formula & space group & case & theory & remark & solution energy (against bulk Ni and bulk Al) [eV] \\
\hline
AlTi2C & P6_3/mmc, hexagonal & nickel-on-aluminum substitution & optB86b-vdW on r2SCAN geometries & not checked against measurements & 1.47 \\